DFT results

Pd2InSn [P4/mmm] was studied in vdW-DF-cx (remark: doubtful), where its average Fermi velocity equals 8.053 10⁵ m/s.
tetragonal Al3Ta [P4/mmm] was studied in PBEsol, where its average Fermi velocity equals 6.138 10⁵ m/s.
rhombohedral GaCoBa2 [R3m] was studied in HSE06 (remark: doubtful), where its average Fermi velocity equals 2.568 10⁵ m/s.
hexagonal ZnCa3 [P-6m2] was studied in PBEsol (remark: doubtful), where its average Fermi velocity equals 2.426 10⁵ m/s.
MgZr3 [I4/mmm] (-1.5% biaxial strain in the (001) plane) was studied in r2SCAN, where its average Fermi velocity equals 2.564 10⁵ m/s, its strain energy equals 4.988 meV atom⁻¹ and its average in-plane stress (σ_xx + σ_yy)/2 (tensile > 0) equals -2.349 GPa.
orthorhombic RhIrW2 [Cmmm] was studied in PBEsol (remark: doubtful), where its average Fermi velocity equals 6.775 10⁵ m/s.
Within rSCAN, L12 Ni3Ge [Pm-3m] (-4.5% biaxial strain in the (111) plane) is found to have an average Fermi velocity of 1.758 10⁵ m/s.
Within PBEsol, CaZnGe2 [R-3m] (remark: doubtful) is found to have an average Fermi velocity of 5.702 10⁵ m/s.
orthorhombic Sc3La [Cmmm] was studied in HSE06 (remark: doubtful), where its average Fermi velocity equals 2.131 10⁵ m/s.
tetragonal Cd3Pt [P4/mmm] was studied in TPSS (remark: doubtful), where its average Fermi velocity equals 8.507 10⁵ m/s.
Within WC, Au2SbTe [P-6m2] (remark: doubtful) is found to have an average Fermi velocity of 9.201 10⁵ m/s.
Within optB86b-vdW, cubic RuMoV2 [Fm-3m] (remark: doubtful) is found to have an average Fermi velocity of 2.988 10⁵ m/s.
BaLa [P-3m1] was studied in HSE03+SOC (remark: doubtful), where its average Fermi velocity equals 2.064 10⁵ m/s.
Within LAK, ZrIr2In [P4/mmm] (remark: doubtful) is found to have an average Fermi velocity of 6.512 10⁵ m/s.
orthorhombic InY2Si [Amm2] was studied in HSE06 (remark: doubtful), where its average Fermi velocity equals 4.143 10⁵ m/s.
tetragonal In2Au [P4/mmm] (on the lattice of PdIn2) was studied in optB88-vdW (remark: doubtful), where its average Fermi velocity equals 10.48 10⁵ m/s.
Within PBEsol, cubic RuMo2Ti [F-43m] (at 9 GPa) is found to have an average Fermi velocity of 3.197 10⁵ m/s.
Within r2SCAN-L, cubic In2Rh [Fm-3m] is found to have an average Fermi velocity of 8.314 10⁵ m/s and an E − E(I4/mcm) of 11.17 meV atom⁻¹.
Within r2SCAN+D3(BJ)-ATM, tetragonal InAuSb2 [P4mm] (remark: doubtful) is found to have an average Fermi velocity of 9.278 10⁵ m/s.
Within PBEsol, cubic IrNbTaV [F-43m] (on the lattice of TiTaNbIr) (remark: doubtful) is found to have an average Fermi velocity of 2.522 10⁵ m/s.
Within r2SCAN, TiSi [P4/mmm] (on the lattice of TiAl) (remark: doubtful) is found to have an average Fermi velocity of 4.454 10⁵ m/s.
tetragonal CdAgZr2 [P4/mmm] (on the lattice of Zr2AgZn) was studied in r2SCAN+SOC, where its average Fermi velocity equals 3.623 10⁵ m/s.
Within BEEF-vdW, cubic LiCu [Pm-3m] (remark: doubtful) is found to have an average Fermi velocity of 9.218 10⁵ m/s.
L12 CrPt3 [Pm-3m] (+1.5% biaxial strain in the (001) plane, other dimensions held) was studied in LDA (remark: doubtful), where its average Fermi velocity equals 2.918 10⁵ m/s.